{"formula": "TiAcAsO2", "sg": "Cmcm", "case": "at a temperature of 600 K", "xc": "r2SCAN meta-GGA", "frequency below which heat is carried (50%) [cm-1]": 62, "frequency below which heat is carried (90%) [cm-1]": 330}
{"formula": "Al2AuCuTe4", "sg": "I-4", "case": "at a temperature of 300 K", "xc": "r2SCAN+rVV10", "frequency below which heat is carried (50%) [cm-1]": 19, "frequency below which heat is carried (90%) [cm-1]": 83}
{"formula": "RhBaF5", "sg": "P212121", "case": "at a temperature of 300 K", "xc": "r2SCAN meta-GGA", "frequency below which heat is carried (50%) [cm-1]": 43, "frequency below which heat is carried (90%) [cm-1]": 108}
{"formula": "NiFe2P3O12", "sg": "R-3c", "case": "at a temperature of 600 K", "xc": "r2SCAN+U", "frequency below which heat is carried (50%) [cm-1]": 56, "frequency below which heat is carried (90%) [cm-1]": 185}
{"formula": "La3Ca2Sb3O14", "sg": "R-3m", "case": "at a temperature of 300 K", "xc": "r2SCAN meta-GGA", "frequency below which heat is carried (50%) [cm-1]": 71, "frequency below which heat is carried (90%) [cm-1]": 257}
{"formula": "SrPdVO5", "sg": "P-1", "case": "at 300 K", "xc": "r2SCAN meta-GGA", "frequency below which heat is carried (50%) [cm-1]": 56, "frequency below which heat is carried (90%) [cm-1]": 209}
{"formula": "K2SiAs2", "sg": "Ibam", "case": "at 300 K", "xc": "r2SCAN+rVV10", "frequency below which heat is carried (50%) [cm-1]": 41, "frequency below which heat is carried (90%) [cm-1]": 169}
{"formula": "lead-tin yellow type I (SnPb2O4)", "sg": "P42/mbc", "case": "at a temperature of 600 K", "xc": "r2SCAN meta-GGA", "frequency below which heat is carried (50%) [cm-1]": 28, "frequency below which heat is carried (90%) [cm-1]": 260}